Calculated properties

Task: estimate the r2SCAN+rVV10 on rev-vdW-DF2 geometries result for an ordered monolayer of the amine C12H27N (R-NH2 → RNH2*, R = dodecyl) on clean β-Ga2O3(010) (2.91 molecules per nm², 2 per cell) (remark: this kind of calculation missed its lab check; such changes were mostly too negative; includes a rearrangement of the surface).
Answer: coating-induced vacuum level shift without band bending -1.86 eV

Task: estimate the r2SCAN+rVV10 result for a bilayer of GaSe-type Ga2SSe (Se-Ga-Ga-S from the bottom) on GaS in AbbA CaaC stacking (sites lettered from the bottom, anions in capitals, strained to a common lattice) (remark: not checked against measurements).
Answer: stacking energy relative to AbbA BccB -1.97 meV per unit cell, van der Waals gap (distance between facing atomic planes) 3.259 Å, ΔV (top vacuum − bottom vacuum) -194.6 mV, interlayer shear frequency ωS in the rigid-layer model 14.9 1/cm, out-of-plane rigid-layer mode frequency 27.9 1/cm and sheet density of electrons donated by the lower layer to the upper layer -0.79 ×10¹² cm⁻²

Q: What does r2SCAN give for an H atom (of a hydroxyl; nearest O at 0.968 and 1.97 Å; its O has Zn at 2.07 Å (which has 5 O), Zn at 2.13 Å (4 O), In at 2.36 Å (6 O)) at interstitial H (charge +1; as a hydroxyl; nearest metals Zn at 2.5 Å, Zn at 2.5 Å, Zn at 2.7 Å, Zn at 2.7 Å and In at 2.8 Å) in a-InZnO (In:Zn = 1:2) (remark: such values missed their lab check, which had only other elements; a learned potential made the glass)?
A: The ²H QCC (C_Q) is 0.288 MHz and the η (EFG) is 0.05.

Task: estimate the r2SCAN result for a Li substitutional on Ga next to a missing N atom in GaN (charge +1, atom: Ga with 3 N at 1.86 to 1.88 Å, 2.3 Å from the defect).
Answer: ground-state partial charge on gallium from Bader analysis 1.48 e and Ga Bader charge variation ΔQ with respect to the perfect lattice -0.13 e